Simulation summary

| formula | space group | method | remark | result |
|---|---|---|---|---|
| Fe6Zn2C | P4/mmm | r2SCAN | - | largest local moment 2.85 Bohr magnetons; magnetisation μ$_{0M}$ 1.67 T; absolute spin polarisation at the Fermi level 40 %; energy of the lowest non-ferromagnetic order relative to the ferromagnetic state 40 meV per magnetic atom |
| ZnAlCrO$_{4}$ | P4$_{1}$22, No. 91 | r²SCAN+U | - | largest local moment 2.44 Bohr magnetons; magnetisation μ$_{0M}$ 0.00 T; energy of the lowest non-ferromagnetic order relative to the ferromagnetic state -16 meV per magnetic atom |
| LaCrOSe$_{2}$ | Pnma, No. 62 | r2SCAN | the magnetic order is undecided | largest local moment 2.49 Bohr magnetons; magnetisation μ$_{0M}$ 0.36 T; energy of the lowest non-ferromagnetic order relative to the ferromagnetic state 1 meV per magnetic atom |
| tetragonal PdF$_{2}$ | - | r2SCAN | - | largest local moment 1.33 Bohr magnetons; magnetisation μ$_{0M}$ 0.00 T; energy of the lowest non-ferromagnetic order relative to the ferromagnetic state -121 meV per magnetic atom |
| Y$_{2}$Te | I4/mmm, No. 139 | r²SCAN+rVV10 | the magnetic order is undecided | largest local moment 0.27 Bohr magnetons; magnetisation μ$_{0M}$ 0.00 T; absolute spin polarisation at the Fermi level 0.00 %; energy of the lowest non-ferromagnetic order relative to the ferromagnetic state -2 meV per magnetic atom |
| GaIrO$_{4}$ | I4$_{1}$md, No. 109 | r2SCAN | - | largest local moment 0.54 Bohr magnetons; magnetisation μ$_{0M}$ 0.00 T; absolute spin polarisation at the Fermi level 0.00 %; energy of the lowest non-ferromagnetic order relative to the ferromagnetic state -22 meV per magnetic atom |
| Co$_{4}$H | P$\bar{3}$m1, No. 164 | r2SCAN | - | largest local moment 1.95 Bohr magnetons; magnetisation μ$_{0M}$ 1.79 T; absolute spin polarisation at the Fermi level 65 %; energy of the lowest non-ferromagnetic order relative to the ferromagnetic state 115 meV per magnetic atom |
| Cs2PdAg2 | R-3m | r2SCAN | the magnetic order is undecided | largest local moment 0.01 Bohr magnetons; magnetisation μ$_{0M}$ 0.02 T; absolute spin polarisation at the Fermi level 19 % |